Simulation summary

chalcopyrite CuGaS2 in I-42d was studied in r²SCAN, where its calculated electronic band gap equals 1.25 eV. Experiment gives it a band gap of 2.5 eV (chalcopyrite, 298 K). CuGa2Te3I in Cm was studied in r²SCAN+rVV10, where its V/N equals 30.3 Å^3/atom. Within r²SCAN+rVV10, Ca2SbBr in R-3m is found to have a V/N of 31.4 Å^3/atom. magnesium indium sulfide (MgIn2S4) in I-42m was studied in r²SCAN, where its total magnetic moment per atom equals 0.00 Bohr magnetons per atom. FeSi-type manganese monosilicide was studied in r²SCAN, where its shear modulus G equals 106 GPa and its Young's modulus (Y) equals 268 GPa. Ag2SiS3 in Cmc2_1 was studied in r²SCAN, where its ρ equals 4.42 g/cc and its E_coh equals 3.67 eV per atom. Experiment gives Ag2SiS3 (monoclinic, P21/c) a density of 4.3988 g/cm³ (calculated from X-ray cell). Within HSE, vacancy-ordered double perovskite Rb2TiCl6 in Fm-3m is found to have a calculated direct band gap of 3.48 eV. vacancy-ordered double perovskite rubidium hexabromotitanate(IV) was studied in r²SCAN+rVV10, where its total magnetic moment per atom equals 0.00 Bohr magnetons per atom. Ba2SbBr in R-3m was studied in r²SCAN+rVV10, where its shear modulus G equals 14 GPa and its Young's modulus (Y) equals 36 GPa. Within r²SCAN+rVV10, Ca2SbCl in R-3m is found to have a bulk modulus B_0 of 30 GPa. LaRh5Si2 in I4/mmm was studied in r²SCAN, where its V/N equals 15.1 Å^3/atom. Ba2PBr in R-3m was studied in r²SCAN+rVV10, where its bulk modulus B_0 equals 31 GPa.